Computed values

Task: estimate the DFT (r2SCAN) result for InTiS2 (space group No. 12).
Answer: average atomic basin volume of indium from Bader analysis 26.6 Å^3, average atomic basin volume of titanium from Bader analysis 8.9 Å^3 and average atomic basin volume of sulfur from Bader analysis 23.7 Å^3

Q: What does DFT (r2SCAN) give for CuInTiS3 (space group No. 63)?
A: The average atomic basin volume of copper from Bader analysis is 11.6 Å^3, the average atomic basin volume of indium from Bader analysis is 23.9 Å^3, the average atomic basin volume of titanium from Bader analysis is 9.2 Å^3 and the average atomic basin volume of sulfur from Bader analysis is 23.6 Å^3.

Q: What does DFT (r2SCAN) give for Bi2In3O8 (space group No. 12)?
A: The average atomic basin volume of bismuth from Bader analysis is 18.9 Å^3, the average atomic basin volume of indium from Bader analysis is 11.6 Å^3 and the average atomic basin volume of oxygen from Bader analysis is 14.6 Å^3.

Q: What does r2SCAN+U give for KPbFeOF6 (space group No. 12)?
A: The average atomic basin volume of potassium from Bader analysis is 17.6 Å^3, the average atomic basin volume of lead from Bader analysis is 23.1 Å^3, the average atomic basin volume of iron from Bader analysis is 7.4 Å^3, the average atomic basin volume of oxygen from Bader analysis is 13.8 Å^3 and the average atomic basin volume of fluorine from Bader analysis is 15.1 Å^3.

Task: estimate the DFT (r2SCAN) result for Mo2GeC (space group No. 194).
Answer: average atomic basin volume of molybdenum from Bader analysis 13.1 Å^3, average atomic basin volume of germanium from Bader analysis 17.4 Å^3 and average atomic basin volume of carbon from Bader analysis 9.4 Å^3

Task: estimate the DFT (r2SCAN) result for Mo5As4 (space group I4/m).
Answer: average atomic basin volume of molybdenum from Bader analysis 14.7 Å^3 and average atomic basin volume of arsenic from Bader analysis 19.7 Å^3

Q: What does DFT (r2SCAN) give for Rb2MgZn3F12 (space group No. 166)?
A: The average atomic basin volume of rubidium from Bader analysis is 29.7 Å^3, the average atomic basin volume of magnesium from Bader analysis is 4.4 Å^3, the average atomic basin volume of zinc from Bader analysis is 7.5 Å^3 and the average atomic basin volume of fluorine from Bader analysis is 14.9 Å^3.

Task: estimate the DFT (r2SCAN) result for Ti6BBi2 (space group No. 189).
Answer: average atomic basin volume of titanium from Bader analysis 13.0 Å^3, average atomic basin volume of boron from Bader analysis 17.0 Å^3 and average atomic basin volume of bismuth from Bader analysis 31.2 Å^3

Q: What does DFT (r2SCAN) give for Ca3MgNi14 (space group No. 160)?
A: The average atomic basin volume of calcium from Bader analysis is 12.1 Å^3, the average atomic basin volume of magnesium from Bader analysis is 6.2 Å^3 and the average atomic basin volume of nickel from Bader analysis is 14.4 Å^3.

Q: What does DFT (r2SCAN) give for LiRhCd2 (space group Fm-3m)?
A: The average atomic basin volume of lithium from Bader analysis is 3.5 Å^3, the average atomic basin volume of rhodium from Bader analysis is 21.7 Å^3 and the average atomic basin volume of cadmium from Bader analysis is 20.5 Å^3.

Task: estimate the DFT (r2SCAN) result for Sc2NiZn3 (space group R-3m).
Answer: average atomic basin volume of scandium from Bader analysis 11.9 Å^3, average atomic basin volume of nickel from Bader analysis 18.0 Å^3 and average atomic basin volume of zinc from Bader analysis 17.3 Å^3

Q: What does r2SCAN+rVV10 give for CsCuIBr6 (space group No. 1)?
A: The average atomic basin volume of cesium from Bader analysis is 38.5 Å^3, the average atomic basin volume of copper from Bader analysis is 14.9 Å^3, the average atomic basin volume of iodine from Bader analysis is 31.0 Å^3 and the average atomic basin volume of bromine from Bader analysis is 37.7 Å^3.

Q: What does r2SCAN+rVV10 give for Sr5PbSe6 (space group No. 12)?
A: The average atomic basin volume of strontium from Bader analysis is 19.5 Å^3, the average atomic basin volume of lead from Bader analysis is 26.2 Å^3 and the average atomic basin volume of selenium from Bader analysis is 39.8 Å^3.

Task: estimate the r2SCAN+rVV10 result for Sr2Sn3Bi3 (space group P-62m).
Answer: average atomic basin volume of strontium from Bader analysis 21.1 Å^3, average atomic basin volume of tin from Bader analysis 30.1 Å^3 and average atomic basin volume of bismuth from Bader analysis 42.5 Å^3

Task: estimate the DFT (r2SCAN) result for Th2Mn2Si2C (space group No. 12).
Answer: average atomic basin volume of thorium from Bader analysis 22.0 Å^3, average atomic basin volume of manganese from Bader analysis 12.9 Å^3, average atomic basin volume of silicon from Bader analysis 21.4 Å^3 and average atomic basin volume of carbon from Bader analysis 13.7 Å^3

Task: estimate the r2SCAN+rVV10 result for Tl2Pb3UTe6 (space group No. 12).
Answer: average atomic basin volume of thallium from Bader analysis 30.4 Å^3, average atomic basin volume of lead from Bader analysis 28.7 Å^3, average atomic basin volume of uranium from Bader analysis 23.7 Å^3 and average atomic basin volume of tellurium from Bader analysis 41.5 Å^3

Q: What does DFT (r2SCAN) give for NaAg4F7 (space group P1)?
A: The average atomic basin volume of sodium from Bader analysis is 7.9 Å^3, the average atomic basin volume of silver from Bader analysis is 16.6 Å^3 and the average atomic basin volume of fluorine from Bader analysis is 13.3 Å^3.

Task: estimate the r2SCAN+rVV10 result for C6H4N2S2 (space group P21/c).
Answer: average atomic basin volume of carbon from Bader analysis 10.0 Å^3, average atomic basin volume of hydrogen from Bader analysis 5.8 Å^3, average atomic basin volume of nitrogen from Bader analysis 17.0 Å^3 and average atomic basin volume of sulfur from Bader analysis 23.9 Å^3

Q: What does DFT (r2SCAN) give for Rh2ZrAl (space group I4/mmm)?
A: The average atomic basin volume of rhodium from Bader analysis is 20.9 Å^3, the average atomic basin volume of zirconium from Bader analysis is 12.1 Å^3 and the average atomic basin volume of aluminum from Bader analysis is 8.3 Å^3.

Task: estimate the DFT (r2SCAN) result for AgSe3 (space group No. 139).
Answer: average atomic basin volume of silver from Bader analysis 18.2 Å^3 and average atomic basin volume of selenium from Bader analysis 22.2 Å^3

Q: What does DFT (r2SCAN) give for Hf2Ta4Ga3C3 (space group No. 15)?
A: The average atomic basin volume of hafnium from Bader analysis is 13.2 Å^3, the average atomic basin volume of tantalum from Bader analysis is 14.0 Å^3, the average atomic basin volume of gallium from Bader analysis is 19.7 Å^3 and the average atomic basin volume of carbon from Bader analysis is 11.7 Å^3.

Q: What does r2SCAN+rVV10 give for K4Pa3NpSe8 (space group No. 166)?
A: The average atomic basin volume of potassium from Bader analysis is 21.0 Å^3, the average atomic basin volume of protactinium from Bader analysis is 23.1 Å^3, the average atomic basin volume of neptunium from Bader analysis is 22.1 Å^3 and the average atomic basin volume of selenium from Bader analysis is 36.6 Å^3.

Task: estimate the DFT (r2SCAN) result for Nb3Co6Si2 (space group Im-3m).
Answer: average atomic basin volume of niobium from Bader analysis 14.6 Å^3, average atomic basin volume of cobalt from Bader analysis 11.1 Å^3 and average atomic basin volume of silicon from Bader analysis 13.0 Å^3

Q: What does DFT (r2SCAN) give for Mn2Co (space group No. 139)?
A: The average atomic basin volume of manganese from Bader analysis is 12.1 Å^3 and the average atomic basin volume of cobalt from Bader analysis is 13.4 Å^3.

Q: What does DFT (r2SCAN) give for GdAu3Al7 (space group No. 167)?
A: The average atomic basin volume of gadolinium from Bader analysis is 17.7 Å^3, the average atomic basin volume of gold from Bader analysis is 35.8 Å^3 and the average atomic basin volume of aluminum from Bader analysis is 10.3 Å^3.

Task: estimate the DFT (r2SCAN) result for Ni14ZnSn (space group No. 123).
Answer: average atomic basin volume of nickel from Bader analysis 11.0 Å^3, average atomic basin volume of zinc from Bader analysis 10.8 Å^3 and average atomic basin volume of tin from Bader analysis 14.3 Å^3

Q: What does DFT (r2SCAN) give for ZrMn6GaSn5 (space group No. 187)?
A: The average atomic basin volume of zirconium from Bader analysis is 16.9 Å^3, the average atomic basin volume of manganese from Bader analysis is 13.8 Å^3, the average atomic basin volume of gallium from Bader analysis is 18.7 Å^3 and the average atomic basin volume of tin from Bader analysis is 23.6 Å^3.

Task: estimate the DFT (r2SCAN) result for VFe4Ge (space group No. 12).
Answer: average atomic basin volume of vanadium from Bader analysis 10.2 Å^3, average atomic basin volume of iron from Bader analysis 12.0 Å^3 and average atomic basin volume of germanium from Bader analysis 15.2 Å^3

Q: What does DFT (r2SCAN) give for AcGaHfO5 (space group No. 15)?
A: The average atomic basin volume of gallium from Bader analysis is 9.0 Å^3, the average atomic basin volume of actinium from Bader analysis is 21.8 Å^3, the average atomic basin volume of hafnium from Bader analysis is 9.9 Å^3 and the average atomic basin volume of oxygen from Bader analysis is 14.9 Å^3.

Task: estimate the DFT (r2SCAN) result for KInP2O7 (space group No. 14).
Answer: average atomic basin volume of potassium from Bader analysis 20.5 Å^3, average atomic basin volume of indium from Bader analysis 11.2 Å^3, average atomic basin volume of phosphorus from Bader analysis 2.8 Å^3 and average atomic basin volume of oxygen from Bader analysis 16.5 Å^3

Task: estimate the DFT (r2SCAN) result for Ra2PtH4 (space group No. 139).
Answer: average atomic basin volume of radium from Bader analysis 30.0 Å^3, average atomic basin volume of platinum from Bader analysis 32.6 Å^3 and average atomic basin volume of hydrogen from Bader analysis 10.2 Å^3

Q: What does DFT (r2SCAN) give for ScZrCoIr (space group No. 216)?
A: The average atomic basin volume of scandium from Bader analysis is 10.0 Å^3, the average atomic basin volume of zirconium from Bader analysis is 13.4 Å^3, the average atomic basin volume of cobalt from Bader analysis is 17.0 Å^3 and the average atomic basin volume of iridium from Bader analysis is 26.8 Å^3.